DFT results

gaseous VCl3(NEt2)⁻, triplet, anion of: trichloro(diethylamido)vanadium by ωB97X-D3(BJ) -> V(center)–Cl(ligand) distance 2.283 Å, d(V–N) 1.851 Å, smallest Cl–V–Cl valence angle 109 °, maximum Cl-V-Cl angle 114 °, minimum bond angle θ(Cl–V–N) 104 °, maximum bond angle θ(Cl-V-N) 112 °